Q: What does PBE+U give for GdAgCl4 (Pbcn)?
A: The ΔHf is -2.1 eV atom⁻¹.

Task: estimate the LAK result for BaCaZr2O6 (P4/mmm).
Answer: CBM effective mass 0.55 m_0